First-principles data

## Al2B3N5 (space group #8), (001)-plane biaxial strain: -1.5%
DFT-PBE results
strain energy: 7.364 meV/atom
mean in-plane stress σ_∥ (positive = tensile): -8.185 GPa

## Ba4Ti2PtO10 (space group Cmce), +3% uniaxial strain along [010]
PET-MAD-S 1.6 (machine-learned potential) results
strain energy: 4.628 meV/atom
axial stress under uniaxial loading (tensile positive): 3.175 GPa

## SnSi5 (space group P3m1), -0.5% biaxial strain in the (0001) plane
DFT-PBE results
strain energy: 0.619 meV/atom
mean in-plane stress σ_∥ (positive = tensile): -0.880 GPa

## Pb3Sn2S2Se3 (space group #166), biaxially strained by +3% in the (10-10) plane, cell otherwise fixed
PET-MAD-S 1.6 (machine-learned potential) results
strain energy: 16.88 meV/atom
mean in-plane stress σ_∥ (positive = tensile): 2.996 GPa

## Sc4In2AlN7 (space group #160), uniaxial [0001] strain of +1.5%, laterally clamped
PET-OMat-S (machine-learned potential) results
strain energy: 3.005 meV/atom
axial stress under uniaxial loading (tensile positive): 5.553 GPa

## In6GaAs7 (space group #160), (0001)-plane biaxial strain: -0.5%
DFT (LDA) results
strain energy: 0.527 meV/atom
mean in-plane stress σ_∥ (positive = tensile): -0.639 GPa

## ZrTiO4 (zirconium titanate) (space group #65), biaxially strained by +1% in the (001) plane, cell otherwise fixed
PET-OMAD-S+D3(BJ) (machine-learned potential) results
strain energy: 3.136 meV/atom
mean in-plane stress σ_∥ (positive = tensile): 4.332 GPa

## Cs2Pb2Cl5Br (space group #65), [010]–[100] shear strain: +3%
PET-OMat-S (machine-learned potential) results
strain energy: 0.352 meV/atom
shear stress σ_s: 0.106 GPa